compound; case; method; remark; QCC C_Q for In-115 [MHz]
a-InGaZnO₄ at a low density of 5.24 g/cm³; "In atom (bonded to 4 O; to 5 O without the defect; 2.39 Å from the defect) at an O vacancy (charge +2; the missing O was bonded to 2 In and 2 Zn; nearest metals In at 2.4 Å, Zn at 2.4 Å, Zn at 2.5 Å, In at 2.7 Å and Ga at 3.4 Å)"; HSE06 on r2SCAN geometries; "such values missed their lab check, which had only other elements; a learned potential made the glass"; -269